Compound & Symmetry & Theory & Calculated bandgap energy [eV] \\
\hline
BaZnSn & No. 63 & DFT (PBEsol) & 0.00 \\